Rb₂TaNbO₆ (Imm2, no. 44); r²SCAN; ρ: 6.644 g/cm^3; mean nearest-neighbour distance: 2.091 Å; a: 5.799 Å; cell parameter along the b axis: 8.002 Å; unit-cell parameter c: 5.825 Å; average of the 12 shortest interatomic distances from the Rb site: 2.882 Å